4H-SiC(0001), with one H on each top Si atom, after adsorbing 2.0 HF per nm², in-plane supercell area: 0.98 nm2 by r2SCAN+rVV10 (remark: a rebuilt layer, which a real surface needn't reach; on the hexagonally stacked one of this polytype's two terraces; this method missed its lab check on level shifts) → E<sub>VBM</sub> − E<sub>vac</sub> for the upper half of the slab -6.65 eV, lowest unoccupied eigenvalue of the upper half of the slab, aligned to the vacuum level -3.58 eV
hydroxylated bixbyite Y<sub>2</sub>O<sub>3</sub>(111) (3.1 bridging OH nm⁻²) after exchange of 2.1 OH nm⁻² for Cl, in-plane supercell area: 1.94 nm2 by r2SCAN+rVV10 → E<sub>VBM</sub> − E<sub>vac</sub> for the upper half of the slab -6.39 eV, lowest unoccupied eigenvalue of the upper half of the slab, aligned to the vacuum level -1.88 eV
hydroxylated bixbyite In<sub>2</sub>O<sub>3</sub>(111) (3.4 bridging OH nm⁻²) after exchange of 0.6 OH nm⁻² for Br, in-plane supercell area: 1.78 nm2 by HSE06//r2SCAN+rVV10 → E<sub>VBM</sub> − E<sub>vac</sub> for the upper half of the slab -6.81 eV, lowest unoccupied eigenvalue of the upper half of the slab, aligned to the vacuum level -4.05 eV
a rearranged form of amorphous InGaZnO4 with OH, after replacing 1.7 OH per nm² by Cl, 1.16 nm² cell by r2SCAN+rVV10 (remark: one patch of a glass that a learned potential made) → E<sub>VBM</sub> − E<sub>vac</sub> for the upper half of the slab -7.21 eV, lowest unoccupied eigenvalue of the upper half of the slab, aligned to the vacuum level -4.85 eV
β-Ga<sub>2</sub>O<sub>3</sub>(010) prehydroxylated to 5.8 terminal and 5.8 bridging OH per nm² and then modified by exchanging 8.7 OH per nm² for F, in-plane supercell area: 1.37 nm2 by HSE06//r2SCAN+rVV10 (remark: a rebuilt layer, which a real surface needn't reach) → E<sub>VBM</sub> − E<sub>vac</sub> for the upper half of the slab -9.51 eV, lowest unoccupied eigenvalue of the upper half of the slab, aligned to the vacuum level -4.78 eV
Si0.5Ge0.5(100)-(2×1), with one Cl on each dimer atom, after replacing 1.6 Cl per nm² by F, 1.23 nm² cell by r2SCAN+rVV10 (remark: one random arrangement of the alloy; this method missed its lab check on level shifts) → E<sub>VBM</sub> − E<sub>vac</sub> for the upper half of the slab -6.43 eV, lowest unoccupied eigenvalue of the upper half of the slab, aligned to the vacuum level -5.17 eV
β-Si3N4(0001) with 6.0 NH2 and 6.0 NH per nm², 1.50 nm² cell by r2SCAN+rVV10 → E<sub>VBM</sub> − E<sub>vac</sub> for the upper half of the slab -4.41 eV, lowest unoccupied eigenvalue of the upper half of the slab, aligned to the vacuum level -0.52 eV
hydroxylated wurtzite ZnO(0001), with 5.6 bridging OH per nm², after adsorbing 5.5 HF per nm², 1.08 nm² cell by r2SCAN+rVV10 (remark: a rebuilt layer, which a real surface needn't reach; the polar slab has an unscreened field) → E<sub>VBM</sub> − E<sub>vac</sub> for the upper half of the slab -7.37 eV, lowest unoccupied eigenvalue of the upper half of the slab, aligned to the vacuum level -5.66 eV
hydroxylated rutile SnO2(110), with 4.7 terminal OH and 4.7 bridging OH per nm², after replacing 4.7 OH per nm² by Cl, in-plane supercell area: 1.29 nm2 by r2SCAN+rVV10 (remark: sensitive to the slab's thickness) → E<sub>VBM</sub> − E<sub>vac</sub> for the upper half of the slab -7.04 eV, lowest unoccupied eigenvalue of the upper half of the slab, aligned to the vacuum level -6.01 eV
hydroxylated α-Al<sub>2</sub>O<sub>3</sub>(0001) (15.3 μ-OH nm⁻²) after adsorbing 2.9 HCl nm⁻², in-plane supercell area: 1.37 nm2 by r2SCAN+rVV10 → E<sub>VBM</sub> − E<sub>vac</sub> for the upper half of the slab -7.83 eV, lowest unoccupied eigenvalue of the upper half of the slab, aligned to the vacuum level -1.94 eV
(111) surface of silicon with one Cl atop every top-layer Si atom, in-plane supercell area: 1.15 nm2 by r2SCAN+rVV10 → E<sub>VBM</sub> − E<sub>vac</sub> for the upper half of the slab -5.92 eV, lowest unoccupied eigenvalue of the upper half of the slab, aligned to the vacuum level -4.73 eV
AlN(10-10), with one OH on each top Al and one H on each top N, after replacing 6.5 OH per nm² by F, in-plane supercell area: 0.93 nm2 by r2SCAN+rVV10 (remark: the starting surface has a lower form) → E<sub>VBM</sub> − E<sub>vac</sub> for the upper half of the slab -8.53 eV, lowest unoccupied eigenvalue of the upper half of the slab, aligned to the vacuum level -2.80 eV